HSE06 predicts that InNaSe2 (R-3m) has a calculated VBM–CBM gap of 1.84 eV. r²SCAN+rVV10 predicts that CaLa3Si8 (P-4m2) has a calculated VBM–CBM gap of 0.00 eV. r2SCAN gives CoGa5Lu (P4/mmm) a formation enthalpy of -0.43 eV atom⁻¹. r²SCAN+rVV10 predicts that AsRaS3 (R-3m) has an average volume per atom of 27.5 A^3/atom. r2SCAN gives YRh2 (Fd-3m) an electrical resistivity due to phonon scattering at 300 K in the direction of highest conductivity, calculated with r²SCAN of 24.65 micro-ohm cm, a resistivity anisotropy ρ_max/ρ_min (r2SCAN) of 1, a Ziman resistivity ρe-ph at T = 77 K (r²SCAN) of 4.22 micro-ohm cm, a r2SCAN relative temperature coefficient of the electron-phonon resistivity, d(ln ρ)/dT, at 300 K of 0.355 % per K, a τ_Drude(300 K) of 14.4 fs and a Drude plasma frequency calculated with r2SCAN of 3.71 eV. r²SCAN+rVV10 predicts that Al2Pt2Sr (P4/nmm) has a calculated VBM–CBM gap of 0.00 eV. PBEsol, Reuss's bound at 300 K predicts that Li4MgP2 (R3m) has a Reuss-averaged bulk modulus at 300 K (PBEsol) of 44.4 GPa. HSE06 gives InKO8W2 (P-3m1) a calculated VBM–CBM gap of 6.28 eV.